{"formula": "interstitial H near the Al₂SiO₅/GaN(0001) interface", "case": "2.8 Å inside the amorphous Al₂SiO₅ from interface 2, where it meets the N face (0001̄) of GaN, charge +1 geometry bonded to 1 O, charge -1 geometry bonded to 1 Al", "xc": "HSE06 hybrid DFT", "remark": "one site in one model; a metastable level; its depth differs with its charge; this method missed its lab check", "(0/-1) charge transition level above the VBM of GaN [eV]": 0.81, "depth of the (0/-1) level below the GaN conduction band minimum [eV]": 2.40, "ε(0/-1) − E_VBM, a-Al₂SiO₅ [eV]": 1.72, "E_C − E_t (0/-1, a-Al₂SiO₅) [eV]": 3.99}
{"formula": "interstitial O near the interface of Al2O3 on GaN(0001)", "case": "5.9 Å into the GaN from interface 1, the Ga face, (0001), of GaN against Al2O3, bonded to 4 Ga at charge +2, bonded to 3 Ga + 1 N at charge 0", "xc": "TASK", "remark": "one site in one model; includes a wider rearrangement of the stack; the defect moves or rebonds away from this site; the same calculation in HSE06 missed its lab check", "(+2/+1) charge transition level above the VBM of GaN [eV]": 1.22, "(+1/0) charge transition level above the VBM of GaN [eV]": 1.12}